First-principles data

Interstitial N in RuTi (Pm-3m) (under 1 bar of N2, if no compound forms) was studied in PBEsol on rescaled r2SCAN geometries (remark: not checked against measurements; beyond the dilute limit, so only a formal value), where its log₁₀ c_eq (dissolved N atoms per host atom, T = 100 °C) equals 1.0 and its log₁₀ c_eq (dissolved N atoms per host atom, T = 400 °C) equals -1.3.